Formula; Functional; Remark; Distance to the closest Mo atom at the energetically most favorable site [Å]; zad − z_top(clean) at the lowest-energy site [Å]; net atomic charge from Bader analysis at the most stable site [e]; Unsigned Hirshfeld spin moment of the adatom in its ground-state adsorption site [Bohr magnetons]
a single Ru adatom on Mo(110) with Ag in a quarter of its top layer; r²SCAN+rVV10; "the adatom is metastable, as it's lower once it enters or rearranges the surface; the added element's arrangement is assumed"; 2.39; 1.28; -0.56; 0.00